DFT results

Pt (111)–ZrSiO4 (101) (zircon structure) interface / r2SCAN+rVV10 / interface distance d_int 2.34 Å
V (110)–AlF3 (11−20) (rhombohedral trifluoride structure) interface / r2SCAN+rVV10 / interface distance d_int 1.56 Å
Pt (001)–Hf-terminated SrHfO3 (101) (orthorhombic perovskite structure) interface / r2SCAN+rVV10 / interface distance d_int 2.16 Å
Pb(111) on Ca-ended CaSnO3(010) (orthorhombic perovskite structure) / r2SCAN+rVV10 / interface distance d_int 2.85 Å